monoclinic ZrO2 (P21/c), N on O's site next to Ta on Zr's site, charge 0, on the O site with 4 Zr at 2.15 to 2.27 Å / r²SCAN (remark: such values missed their lab check) / O 1s core-electron binding energy shift ΔCEBE referenced to defect-free bulk (initial-state model, mean of 2 atoms at a distance of 3.4 Å from the defect centre): -0.03 eV / initial-state O 1s BE shift vs. pristine bulk (one atom, 3.5 Å from defect center): -0.01 eV / initial-state O 1s BE shift vs. pristine bulk (one atom, 3.7 Å from defect center): -0.01 eV / initial-state O 1s BE shift vs. pristine bulk (one atom, 4.7 Å from defect center): -0.11 eV
ordered Hf0.5Zr0.5O2 (Pc, no. 7), defect pair of a vacant O site and La at the Zr position, polar orthorhombic polymorph, (001) planes occupied alternately by hafnium and zirconium, defect of net charge +1 at the oxygen position 2.04 to 2.16 Å from 2 Zr and 2.13 Å from 1 Hf / r²SCAN (remark: such values missed their lab check) / initial-state O 1s BE shift vs. pristine bulk (one atom at 3.0 Å from the defect center, lower-valued of 2 distinct environments there): -0.24 eV / initial-state ΔEB(O 1s) w.r.t. perfect crystal (one atom at r = 3.0 Å from defect center, higher-valued of 2 site types at this r): 0.26 eV / initial-state O 1s BE shift vs. pristine bulk (one atom, 3.1 Å from defect center): 0.63 eV / initial-state O 1s BE shift vs. pristine bulk (one atom, 3.2 Å from defect center): 0.30 eV / initial-state O 1s BE shift vs. pristine bulk (one atom, 3.3 Å from defect center): -0.01 eV / initial-state O 1s BE shift vs. pristine bulk (one atom, 3.4 Å from defect center): 0.15 eV
alpha-Al2O3, defect pair of La at the Al position and Ga at the Al position, q = -2 / r²SCAN (remark: such values missed their lab check) / initial-state O 1s BE shift vs. pristine bulk (one atom, 3.9 Å from defect center): -1.19 eV / initial-state O 1s BE shift vs. pristine bulk (one atom, 4.1 Å from defect center): -1.06 eV